First-principles data

Formula  Case  Method  r(O-Zr) at the TS, bond formed [Å]  r(H-F) at the TS, bond formed [Å]  r(H-O) at the TS, bond broken [Å]  r(F-Zr) at the TS, bond broken [Å]  Lower-bound estimate of the imaginary harmonic frequency at the transition state [1/cm]
β-phase ZrF₄(1̄11)  ligand transfer F* + Hhfac → hfac* + HF, which hands hfac to a top Zr atom (originally bonded to 6 F), surface area of 1.80 nm² per cell  r2SCAN+rVV10  2.09  0.99  1.43  2.27  83